Calculated properties

B2AsN [P-4m2]; PET-MAD-S 1.6 (machine-learned potential); energy of mixing from BN and BAs in the F-43m structure 797.0 meV/atom
Os2YSi2 [No. 139]; PBEsol; density of states within about 0.2 eV of the Fermi level 0.569 states/eV per atom; Drude plasma energy (mean over directions) 4.976 eV; Drude plasma energy (in the basal plane) 4.546 eV; Drude plasma energy (along c) 5.738 eV; resistivity times mean free path, ρλ (mean over directions) 11.15 10⁻¹⁶ Ω m²; resistivity times mean free path, ρλ (in the basal plane) 12.97 10⁻¹⁶ Ω m²
rocksalt titanium monoboride; optB88-vdW; computed band gap 0.0 eV; vs measured: TiB (Pnma): band gap = 0 eV (a metal, no gap)
molybdenum monoarsenide (MoAs) [No. 109]; PBEsol; bulk modulus 205 GPa